Computed values

compound  symmetry  case  functional  result  measured
w-BN  -  C_N, 4.17% C doping  PBEsol0  calculated widest gap near the Fermi level 5.795 eV; calculated gap between filled and empty levels 0.000 eV  undoped BN (hexagonal, P63/mmc): band gap = 6.0 eV
Lu2In3N5  Immm  -  PET-OMat-S+D3(BJ) (machine-learned potential)  volume 12.9 Å³/atom  -